Simulation summary

Task: estimate the DFT-LDA result for RuRhTe4 (ruthenium rhodium telluride) (P2_1/c).
Answer: density of states within about 0.4 eV of the Fermi level 0.525 states/eV per atom

Q: What does r²SCAN+SOC give for the point defect Mo_Ta in Ti2TaRuAl4 intermetallic (Pmm2) (1 in every 4 substituted)?
A: The density of states within about 0.4 eV of the Fermi level is 0.623 states/eV per atom.

Task: estimate the r²SCAN result for the point defect Cu_Mn in MoMnFeAl intermetallic (P4mm) (1 in every 8 substituted).
Answer: density of states within about 0.4 eV of the Fermi level 0.518 states/eV per atom

Task: estimate the WC result for the point defect Hg_Al in WMo2Al intermetallic (Fm-3m) (dopant: Hg, 25%).
Answer: density of states within about 0.4 eV of the Fermi level 0.792 states/eV per atom

Task: estimate the BEEF-vdW result for Mg5Ag4Cu intermetallic (P4/mmm).
Answer: density of states within about 0.4 eV of the Fermi level 0.280 states/eV per atom

Q: What does DFT-LDA give for Ni5Al2Ge (nickel aluminum germanide) (C2/m) (remark: doubtful: the average over energy may be far from the value at the Fermi level itself, and can even change the other way)?
A: The density of states within about 0.4 eV of the Fermi level is 0.569 states/eV per atom.

Q: What does r²SCAN give for the point defect Sb_W (site 2 of 4) in WSiC2 (R3m) (dopant: Sb, 6.25%)?
A: The density of states within about 0.4 eV of the Fermi level is 0.318 states/eV per atom.

Q: What does DFT-LDA give for Cu3Sn (P63/mmc)?
A: The density of states within about 0.4 eV of the Fermi level is 0.256 states/eV per atom.

Q: What does HISS give for Mg2Ir3Zn3 intermetallic (Amm2)?
A: The density of states within about 0.4 eV of the Fermi level is 0.331 states/eV per atom.

Q: What does optPBE-vdW give for MnP-type MoAs?
A: The density of states within about 0.4 eV of the Fermi level is 0.704 states/eV per atom.

Task: estimate the rMS-RPBEl result for the point defect Br_C in rock-salt ZrC (Fm-3m) (1 in every 16 substituted).
Answer: density of states within about 0.4 eV of the Fermi level 0.223 states/eV per atom

Q: What does r²SCAN give for the point defect Au_Ru (site 8 of 9) in Ru9Ir7 intermetallic (P3m1) (dopant: Au, 3.7%)?
A: The density of states within about 0.4 eV of the Fermi level is 0.917 states/eV per atom.

Q: What does GAM give for the point defect Vac_Si (q = 0) (next to 1 Co, 3 Ni and 6 Si) in Ti2CoNi2Si10 (titanium cobalt nickel silicide) (R-3m) (45-atom host supercell)?
A: The density of states within about 0.4 eV of the Fermi level is 0.344 states/eV per atom.

Q: What does optPBE-vdW give for Pt7In3 intermetallic (P-1)?
A: The density of states within about 0.4 eV of the Fermi level is 0.532 states/eV per atom.

Task: estimate the HSEsol+SOC result for Sr4Au4BiSb (P4/m).
Answer: density of states within about 0.4 eV of the Fermi level 0.411 states/eV per atom

Task: estimate the GGA-PBEsol result for CuSn2 intermetallic (Fm-3m) (remark: doubtful).
Answer: density of states within about 0.4 eV of the Fermi level 0.509 states/eV per atom

Task: estimate the r²SCAN result for the point defect Ta_Sc (14-fold site) in Sc3VRu4 intermetallic (P4/mmm) (1 in every 12 substituted).
Answer: density of states within about 0.4 eV of the Fermi level 0.472 states/eV per atom

Q: What does GGA-PBEsol give for HfZr3Ni6 (Cm)?
A: The density of states within about 0.4 eV of the Fermi level is 0.980 states/eV per atom and the energy of mixing from Zr2Ni3 and Hf2Ni3 in the Cmce structure is 0.210 meV/atom.

Task: estimate the r²SCAN result for the point defect Vac_Fr (q = 0) in FrGaP (francium gallium phosphide) (Immm) (30-atom host supercell).
Answer: density of states within about 0.4 eV of the Fermi level 0.209 states/eV per atom

Task: estimate the GGA-PBEsol result for a neutral Ni vacancy (site 2 of 2) in CoNi4Si10 (C2/m) (45-atom cell).
Answer: density of states within about 0.4 eV of the Fermi level 0.264 states/eV per atom

Task: estimate the EV93 result for a neutral Ag vacancy in Mg4La2PtAg (Amm2) (32-atom cell).
Answer: density of states within about 0.4 eV of the Fermi level 0.641 states/eV per atom

Task: estimate the vdW-DF-cx result for the point defect Va_V (q = 0) in VMoC (vanadium molybdenum carbide) (P3m1) (27-atom host supercell).
Answer: density of states within about 0.4 eV of the Fermi level 0.588 states/eV per atom

Task: estimate the HSE result for Ca3Mg7In4 (P-1).
Answer: density of states within about 0.4 eV of the Fermi level 0.381 states/eV per atom

Q: What does HSE give for BaOsBiO6 (barium osmium bismuth oxide) (P312)?
A: The density of states within about 0.4 eV of the Fermi level is 0.193 states/eV per atom, the spin polarisation near the Fermi level is 98.39 % and the largest spin moment on one atom is 0.709 μB.